Calculated properties

With SCAN+rVV10, we obtain for a 2D form of ZnAs2F12 (P-1) (1 layer thick) an ionisation energy of 11.27 eV.
With r2SCAN meta-GGA, we obtain for Zr6N2O (Pnnm) a density of states within about 0.4 eV of the Fermi energy of 0.649 states/eV per atom.
With r2SCAN+SOC, we obtain for a neutral Mg-on-Zn antisite defect in Sr-Mg-Zn compound Sr5MgZn2 (Fmmm) (relative to the pure elements, supercell of 32 atoms) (remark: doubtful: it includes the strain energy of another functional's geometry) a defect formation energy of 0.45 eV.
With DFT (PBEsol), we obtain for Cd substituting for In (site 1 of 2) in InAlN2 (Pmm2) (1 in 12) (remark: doubtful: the moment doesn't fit the electron count, so bands are partly filled on this k-mesh) a total magnetic moment per cell of 0.777 μB and a largest single-site spin moment (m_max) of 0.149 μB.